According to RPBE, volume diffusion of Mg in fcc Al (remark: the same calculation in r2SCAN missed its lab check) has an energy barrier for migration of the pair formed by Mg on an Al site and an Al vacancy of 0.55 eV.